Calculated properties

[SevenNet-l3i5 (machine-learned potential)] NbNi5 in F-43m, W substituting for Nb, 1 in 4: energy of substitution = 1.36 eV
[MACE-MPA-0 (machine-learned potential)] InGa3As2Sb2 in C2, Al substituting for In, 1 in 4: energy of substitution = -0.28 eV
[LDA] In3B3P5As in P3m1, no. 156, gallium at the boron position (next to 3 As and 1 P), 1/9 substitution (remark: doubtful: it includes the strain energy of another functional's geometry): energy of substitution = -1.21 eV
[AM05] Ba8AuN2 in P-1, P substituting for N, 1 in 6 (remark: doubtful: it includes the strain energy of another functional's geometry): energy of substitution = -0.23 eV
[BEEF-vdW] calcium hexafluorotitanate in C2/m, no. 12, yttrium at the calcium position, 1/4 substitution (remark: doubtful: it includes the strain energy of another functional's geometry): energy of substitution = -0.64 eV
[r2SCAN+rVV10] Mg2MnCl6, sulfur at the chlorine position (next to 1 Mg and 2 Mn) in a sheet, 1/18 substitution: energy of substitution = 2.26 eV
[r2SCAN+rVV10] 1T-PtSe2 in P-3m1, Zr substituting for Pt, 1 in 9 (remark: doubtful: it includes the strain energy of another functional's geometry): energy of substitution = -2.36 eV
[LDA] body-centered cubic molybdenum, substitutional silver impurity, 1/32 substitution (remark: doubtful: it includes the strain energy of another functional's geometry): energy of substitution = 1.68 eV
[r2SCAN+SOC] ScAsTe in P4/nmm, no. 129, silicon at the arsenic position, 1/8 substitution (remark: doubtful): energy of substitution = 0.72 eV
[PET-MAD-S 1.6 (machine-learned potential)] MgZnSn in Cmc21, Cd substituting for Zn, 1 in 8: energy of substitution = 0.30 eV
[PBEsol] CrB-type strontium monogermanide, barium at the strontium position, 1/16 substitution: energy of substitution = 0.10 eV
[r2SCAN+D3(BJ)] KCuS in P63/mmc, Ba substituting for K, 1 in 8: energy of substitution = 0.01 eV